Relaxed structures from a DFT study of the reaction Si2H6(g) → SiH3* + SiH3* (dissociative adsorption) at the two atoms of one dimer (bare As and bare As) on clean AlAs(001)-c(4×4)β; the dimer is the middle one of its block

They can include metastable forms, forms that only their symmetry keeps from distorting, and reference structures, such as a clean host or a free molecule. Many lattices were held, and may come from another functional. Learned potentials proposed many of the starting structures, and made any amorphous part.

A slab (24 Al, 38 As, 18 H and 2 Si atoms), relaxed in r2SCAN+rVV10 with the first 28 atoms held:
82
Lattice="11.331 0 0 0 11.331 0 0 0 27.5" pbc="T T F"
H 0.594 0.594 6
H 6.259 0.594 6
H 2.239 2.239 6
H 7.904 2.239 6
H 5.072 5.072 6
H 10.737 5.072 6
H 0.594 6.259 6
H 6.259 6.259 6
H 2.239 7.904 6
H 7.904 7.904 6
H 5.072 10.737 6
H 10.737 10.737 6
As 1.416 1.416 6.994
As 7.082 1.416 6.994
As 4.249 4.249 6.994
As 9.915 4.249 6.994
As 1.416 7.082 6.994
As 7.082 7.082 6.994
As 4.249 9.915 6.994
As 9.915 9.915 6.994
Al 2.833 0 8.41
Al 8.498 0 8.41
Al 0 2.833 8.41
Al 5.665 2.833 8.41
Al 2.833 5.665 8.41
Al 8.498 5.665 8.41
Al 0 8.498 8.41
Al 5.665 8.498 8.41
As 9.91 1.428 9.828
As 4.228 1.477 9.824
As 1.476 4.227 9.826
As 7.109 4.214 9.822
As 4.215 7.108 9.822
As 9.922 7.126 9.821
As 1.426 9.911 9.824
As 7.126 9.922 9.823
Al 5.697 0.061 11.191
Al 5.62 5.618 11.19
Al 0.059 5.698 11.191
Al 0.037 0.036 11.264
Al 2.887 2.884 11.324
Al 8.558 2.867 11.259
Al 2.865 8.559 11.254
Al 8.636 8.634 11.251
As 7.118 7.114 12.405
As 10.04 4.242 12.594
As 4.241 10.039 12.587
As 1.453 1.447 12.678
As 7.117 1.451 12.673
As 1.451 7.116 12.667
As 4.278 4.273 12.811
As 10.003 9.996 12.811
Al 5.716 8.54 13.74
Al 8.541 5.716 13.751
Al 2.87 0.047 14.137
Al 0.061 2.872 14.135
Al 8.628 0.225 14.179
Al 5.625 2.692 14.188
Al 2.698 5.629 14.176
Al 0.232 8.62 14.183
As 7.194 4.406 15.285
As 9.842 7.069 15.286
As 4.408 7.193 15.269
As 7.071 9.837 15.277
As 4.204 1.385 15.701
As 10.047 1.536 15.689
As 1.4 4.211 15.696
As 1.544 10.03 15.7
As 6.209 6.219 16.702
As 8.033 8.036 16.72
As 8.974 3.466 16.767
As 10.801 5.301 16.775
As 3.479 8.949 16.777
As 5.306 10.787 16.771
H 6.139 2.609 17.944
H 4.7 4.06 19.224
H 8.105 5.483 19.211
Si 5.888 3.171 19.295
Si 7.745 4.343 20.098
H 5.589 2.046 20.219
H 8.927 3.453 20.217
H 7.427 4.895 21.441

A slab (24 Al, 38 As, 18 H and 2 Si atoms), relaxed in r2SCAN+rVV10 with the first 28 atoms held:
82
Lattice="11.331 0 0 0 11.331 0 0 0 27.5" pbc="T T F"
H 0.594 0.594 6
H 6.259 0.594 6
H 2.239 2.239 6
H 7.904 2.239 6
H 5.072 5.072 6
H 10.737 5.072 6
H 0.594 6.259 6
H 6.259 6.259 6
H 2.239 7.904 6
H 7.904 7.904 6
H 5.072 10.737 6
H 10.737 10.737 6
As 1.416 1.416 6.994
As 7.082 1.416 6.994
As 4.249 4.249 6.994
As 9.915 4.249 6.994
As 1.416 7.082 6.994
As 7.082 7.082 6.994
As 4.249 9.915 6.994
As 9.915 9.915 6.994
Al 2.833 0 8.41
Al 8.498 0 8.41
Al 0 2.833 8.41
Al 5.665 2.833 8.41
Al 2.833 5.665 8.41
Al 8.498 5.665 8.41
Al 0 8.498 8.41
Al 5.665 8.498 8.41
As 9.908 1.428 9.83
As 4.229 1.471 9.811
As 1.473 4.233 9.823
As 7.103 4.241 9.817
As 4.209 7.117 9.834
As 9.922 7.124 9.819
As 1.43 9.898 9.829
As 7.138 9.901 9.826
Al 5.687 0.038 11.169
Al 8.561 2.899 11.236
Al 0.064 5.709 11.189
Al 5.642 5.659 11.204
Al 0.016 0.002 11.262
Al 2.892 2.885 11.298
Al 2.86 8.558 11.286
Al 8.639 8.608 11.274
As 7.121 7.132 12.489
As 1.464 1.419 12.62
As 7.11 1.469 12.583
As 10.054 4.257 12.595
As 4.256 10.02 12.607
As 1.423 7.122 12.72
As 4.282 4.294 12.776
As 9.981 9.978 12.837
Al 8.567 5.713 13.794
Al 5.853 8.706 13.849
Al 2.868 0.053 14.117
Al 8.477 0.17 14.142
Al 5.559 2.619 14.082
Al 0.093 2.834 14.071
Al 2.708 5.604 14.172
Al 0.183 8.617 14.255
As 7.276 4.183 15.198
As 4.415 7.266 15.258
As 7.17 9.905 15.444
As 10.062 1.444 15.539
As 9.862 6.909 15.504
As 4.122 1.467 15.661
As 1.499 4.071 15.658
As 1.567 10.024 15.717
As 6.256 6.021 16.494
As 9.03 3.271 16.735
As 5.32 10.902 16.707
As 10.902 5.08 16.782
As 3.543 9.017 16.807
As 8.159 7.474 17.245
H 4.029 4.287 17.707
Si 5.159 5.007 18.334
H 6.13 4.098 18.982
H 8.918 4.682 19.242
H 4.716 6.091 19.236
Si 8.747 6.151 19.192
H 9.93 6.846 19.753
H 7.559 6.503 20.022

A slab (24 Al, 38 As, 18 H and 2 Si atoms), relaxed in r2SCAN+rVV10 with the first 28 atoms held:
82
Lattice="11.331 0 0 0 11.331 0 0 0 27.5" pbc="T T F"
H 0.594 0.594 6
H 6.259 0.594 6
H 2.239 2.239 6
H 7.904 2.239 6
H 5.072 5.072 6
H 10.737 5.072 6
H 0.594 6.259 6
H 6.259 6.259 6
H 2.239 7.904 6
H 7.904 7.904 6
H 5.072 10.737 6
H 10.737 10.737 6
As 1.416 1.416 6.994
As 7.082 1.416 6.994
As 4.249 4.249 6.994
As 9.915 4.249 6.994
As 1.416 7.082 6.994
As 7.082 7.082 6.994
As 4.249 9.915 6.994
As 9.915 9.915 6.994
Al 2.833 0 8.41
Al 8.498 0 8.41
Al 0 2.833 8.41
Al 5.665 2.833 8.41
Al 2.833 5.665 8.41
Al 8.498 5.665 8.41
Al 0 8.498 8.41
Al 5.665 8.498 8.41
As 9.911 1.426 9.828
As 4.228 1.475 9.825
As 1.475 4.228 9.824
As 7.108 4.214 9.822
As 4.214 7.109 9.823
As 9.921 7.127 9.82
As 1.428 9.909 9.828
As 7.128 9.92 9.821
Al 5.699 0.057 11.187
Al 5.618 5.618 11.191
Al 0.058 5.7 11.187
Al 0.038 0.035 11.266
Al 2.885 2.886 11.32
Al 8.558 2.865 11.257
Al 2.866 8.558 11.259
Al 8.635 8.633 11.251
As 7.116 7.115 12.403
As 10.037 4.247 12.586
As 4.244 10.039 12.591
As 7.115 1.446 12.667
As 1.453 1.451 12.679
As 1.447 7.115 12.67
As 4.269 4.275 12.81
As 10.002 9.994 12.811
Al 8.54 5.719 13.748
Al 5.716 8.536 13.747
Al 2.88 0.061 14.136
Al 0.054 2.879 14.128
Al 8.622 0.219 14.175
Al 5.622 2.689 14.174
Al 2.684 5.623 14.184
Al 0.225 8.617 14.187
As 7.181 4.4 15.261
As 9.835 7.064 15.298
As 4.4 7.186 15.274
As 7.077 9.827 15.285
As 4.213 1.393 15.706
As 10.032 1.546 15.669
As 1.385 4.205 15.708
As 1.555 10.032 15.684
As 6.197 6.191 16.699
As 8.013 8.01 16.728
As 8.934 3.452 16.763
As 10.766 5.275 16.778
As 3.485 8.958 16.775
As 5.313 10.788 16.77
H 9.826 10.23 17.483
H 0.883 7.684 17.944
H 0.263 0.115 18.606
Si 10.621 10.336 18.734
Si 0.348 8.3 19.187
H 10.713 7.347 19.792
H 9.682 10.642 19.847
H 1.477 8.495 20.132

A slab (24 Al, 38 As, 18 H and 2 Si atoms), relaxed in r2SCAN+rVV10 with the first 28 atoms held:
82
Lattice="11.331 0 0 0 11.331 0 0 0 27.5" pbc="T T F"
H 0.594 0.594 6
H 6.259 0.594 6
H 2.239 2.239 6
H 7.904 2.239 6
H 5.072 5.072 6
H 10.737 5.072 6
H 0.594 6.259 6
H 6.259 6.259 6
H 2.239 7.904 6
H 7.904 7.904 6
H 5.072 10.737 6
H 10.737 10.737 6
As 1.416 1.416 6.994
As 7.082 1.416 6.994
As 4.249 4.249 6.994
As 9.915 4.249 6.994
As 1.416 7.082 6.994
As 7.082 7.082 6.994
As 4.249 9.915 6.994
As 9.915 9.915 6.994
Al 2.833 0 8.41
Al 8.498 0 8.41
Al 0 2.833 8.41
Al 5.665 2.833 8.41
Al 2.833 5.665 8.41
Al 8.498 5.665 8.41
Al 0 8.498 8.41
Al 5.665 8.498 8.41
As 9.911 1.426 9.827
As 4.228 1.475 9.826
As 1.476 4.228 9.825
As 7.108 4.215 9.821
As 4.215 7.109 9.822
As 9.923 7.126 9.822
As 1.428 9.909 9.827
As 7.127 9.921 9.821
Al 5.697 0.055 11.191
Al 5.618 5.618 11.189
Al 0.059 5.696 11.19
Al 8.634 8.633 11.25
Al 0.036 0.034 11.264
Al 2.886 2.886 11.321
Al 8.556 2.864 11.254
Al 2.865 8.557 11.258
As 7.117 7.114 12.402
As 10.038 4.239 12.587
As 4.24 10.038 12.594
As 7.116 1.446 12.667
As 1.451 1.45 12.677
As 1.45 7.114 12.672
As 4.274 4.274 12.81
As 10 9.997 12.81
Al 8.542 5.716 13.744
Al 5.713 8.532 13.745
Al 2.872 0.058 14.138
Al 0.046 2.866 14.134
Al 8.621 0.222 14.18
Al 5.627 2.692 14.177
Al 2.688 5.619 14.184
Al 0.223 8.619 14.182
As 7.193 4.402 15.269
As 9.838 7.063 15.291
As 4.408 7.18 15.278
As 7.072 9.829 15.279
As 4.213 1.394 15.703
As 10.033 1.533 15.694
As 1.386 4.196 15.697
As 1.534 10.041 15.69
As 6.212 6.197 16.707
As 8.029 8.026 16.723
As 3.474 8.97 16.747
As 8.947 3.463 16.776
As 10.788 5.288 16.778
As 5.308 10.789 16.77
H 2.641 6.042 18.001
H 1.13 7.787 18.706
Si 2.181 6.843 19.167
H 5.216 7.816 19.299
H 1.571 5.909 20.15
Si 3.987 8 20.118
H 3.703 9.455 20.199
H 4.278 7.498 21.487

A slab (24 Al, 38 As, 18 H and 2 Si atoms), relaxed in r2SCAN+rVV10 with the first 28 atoms held:
82
Lattice="11.331 0 0 0 11.331 0 0 0 27.5" pbc="T T F"
H 0.594 0.594 6
H 6.259 0.594 6
H 2.239 2.239 6
H 7.904 2.239 6
H 5.072 5.072 6
H 10.737 5.072 6
H 0.594 6.259 6
H 6.259 6.259 6
H 2.239 7.904 6
H 7.904 7.904 6
H 5.072 10.737 6
H 10.737 10.737 6
As 1.416 1.416 6.994
As 7.082 1.416 6.994
As 4.249 4.249 6.994
As 9.915 4.249 6.994
As 1.416 7.082 6.994
As 7.082 7.082 6.994
As 4.249 9.915 6.994
As 9.915 9.915 6.994
Al 2.833 0 8.41
Al 8.498 0 8.41
Al 0 2.833 8.41
Al 5.665 2.833 8.41
Al 2.833 5.665 8.41
Al 8.498 5.665 8.41
Al 0 8.498 8.41
Al 5.665 8.498 8.41
As 9.911 1.427 9.826
As 4.227 1.476 9.826
As 1.477 4.227 9.826
As 7.107 4.216 9.82
As 4.216 7.107 9.821
As 9.922 7.126 9.823
As 1.428 9.91 9.826
As 7.127 9.921 9.823
Al 5.698 0.059 11.191
Al 5.619 5.618 11.191
Al 0.061 5.698 11.191
Al 0.038 0.036 11.264
Al 2.886 2.885 11.325
Al 8.555 2.866 11.251
Al 2.868 8.556 11.253
Al 8.637 8.636 11.253
As 7.116 7.116 12.401
As 10.035 4.241 12.585
As 4.24 10.038 12.587
As 1.451 1.448 12.682
As 7.115 1.455 12.668
As 1.456 7.115 12.668
As 4.275 4.273 12.814
As 10.004 10.001 12.812
Al 8.538 5.715 13.743
Al 5.714 8.538 13.741
Al 2.872 0.047 14.139
Al 0.041 2.867 14.13
Al 8.625 0.235 14.176
Al 5.625 2.692 14.186
Al 2.695 5.625 14.185
Al 0.238 8.624 14.18
As 7.192 4.41 15.282
As 9.85 7.071 15.266
As 4.412 7.191 15.281
As 7.075 9.847 15.262
As 4.212 1.379 15.702
As 10.03 1.545 15.699
As 1.372 4.208 15.688
As 1.549 10.03 15.703
As 6.247 6.245 16.694
As 8.059 8.058 16.698
As 8.95 3.476 16.784
As 10.787 5.309 16.771
As 3.482 8.95 16.784
As 5.316 10.785 16.77
H 4.273 4.205 17.235
H 2.902 5.777 18.436
Si 3.72 4.543 18.573
H 2.851 3.423 19.012
H 6.654 4.082 19.682
Si 5.476 4.895 20.085
H 5.882 6.323 20.109
H 5.078 4.499 21.46
